{"compound": "CuGaP₂S₆ monolayer with the CuInP₂S₆ prototype structure", "system": "upward dipole, relaxed starting from a polar structure", "method": "r2SCAN+rVV10", "remark": "another form is lower than the polar one", "lattice constant [Å]": 5.974}
{"compound": "bilayer of GaSe-type Ga2SSe (S-Ga-Ga-Se from the bottom) on GaSe sliding from AbbA BaaB to AbbA CbbC stacking", "system": "anion positions in capital letters, lowest plane first, strained to remove the lattice mismatch", "method": "DFT (LDA)", "remark": "not checked against measurements", "lattice constant [Å]": 3.662, "change in the electrostatic potential step (top vacuum minus bottom vacuum) [mV]": 0.9, "switchable 2D sheet polarization (half the size of the change in dipole per area normal to the plane) [pC/m]": 0.004, "interlayer sliding barrier from the AbbA CbbC stacking [meV per unit cell]": 14.55, "sliding barrier per area (out of AbbA CbbC stacking) [meV/Å²]": 1.253, "sliding barrier per unit cell out of AbbA BaaB stacking [meV per unit cell]": 13.88}